Crystal & Symmetry & System & Theory & Remark & Adsorption energy of CH3 by r2SCAN [eV] \\
\hline
CeNiSi2 & Cmcm & (010) surface, slab: large & DFT-r2SCAN & - & 0.09 \\
SrZr₃N₄ (100) & I4/mmm & - & DFT-r2SCAN & - & -0.22 \\
Ni₂GaO₄ (100) & Fd-3m & - & DFT-r2SCAN & - & -0.17 \\
Tb₃Ni₄As₄ & Immm & - & DFT-r2SCAN & −0.15 eV on another face & 0.26 \\